DFT results

Compound, Symmetry, System, Method, Remark, Result
NaScAg2Cl6, R3, -, hybrid DFT (HSE06), -, calculated band gap E_g 4.56 eV
Rb2CdGeSe4, I-4, -, evGW0@r2SCAN, -, calculated band gap E_g 3.16 eV
Hf3Al5, Pmmm, -, DFT (r2SCAN), -, ΔE_f -0.43 eV atom⁻¹
KLiNb2S6, R3, +1% biaxial strain in the (10-10) plane, GLLB-SC, doubtful, electron effective mass m* 1.32 m_e
MgCdCu4P4, C2/m, -, DFT (r2SCAN), -, DOS near E_F (about ±0.2 eV) 0.466 states/eV per atom
IrSeF, P3m1, on the lattice of IrSF, HSE06+D3, -, calculated band gap E_g 2.38 eV
MnAg3, Pm-3m, -, DFT (PBEsol), not the ground state, volume per atom 16.3 Å^3/atom
In2GaP2As, Immm, at 10 GPa, DFT (PBEsol), -, volume per atom 17.9 Å^3/atom